AgNbO2(O2) (Pba2, No. 32) was studied in r2SCAN, where its mean atomic volume equals 12.8 Å^3/atom.
Within r2SCAN+rVV10, Mn3RuSb4 (P-3m1, No. 164) is found to have a mean atomic volume of 20.8 Å^3/atom.
Within r2SCAN+rVV10, MgZrSnO4 (Pc, No. 7) is found to have a mean atomic volume of 13.7 Å^3/atom.
ScIn5O4 (R-3m, No. 166) was studied in r2SCAN, where its mean atomic volume equals 17.6 Å^3/atom.
Within r2SCAN, ZnHfMoO6 (P21/c, No. 14) is found to have a mean atomic volume of 11.4 Å^3/atom.
iridium(VI) oxide (R-3c, No. 167) was studied in r2SCAN+rVV10, where its mean atomic volume equals 10.5 Å^3/atom.
Within r2SCAN+D4, Zr2Pt2GeSi (P21/m, No. 11) is found to have a mean atomic volume of 16.6 Å^3/atom.
BaHf5Sn3 (Pmmn, No. 59) was studied in r2SCAN, where its mean atomic volume equals 24.5 Å^3/atom.
Within r2SCAN, Pd7Pt6Cu19 (Fm-3m, No. 225) is found to have a mean atomic volume of 13.0 Å^3/atom.
LuGaO (Pc, No. 7) was studied in r2SCAN, where its mean atomic volume equals 15.9 Å^3/atom.
Within r2SCAN+rVV10, BeNiHfS4 (I4/mcm, No. 140) is found to have a mean atomic volume of 16.3 Å^3/atom.
KBaFeRu3As4 (Pmm2, No. 25) was studied in r2SCAN, where its mean atomic volume equals 21.4 Å^3/atom.
Within r2SCAN, Sc2GaB2 (C2/m, No. 12) is found to have a mean atomic volume of 14.1 Å^3/atom.
Within r2SCAN, CrIr (P-6m2, No. 187) is found to have a mean atomic volume of 13.7 Å^3/atom.
Cs2Au2CdBi2 (C2/m, No. 12) was studied in HSEsol, where its mean atomic volume equals 44.8 Å^3/atom.
AuSn5Ge (Cm, No. 8) was studied in r2SCAN, where its mean atomic volume equals 26.9 Å^3/atom.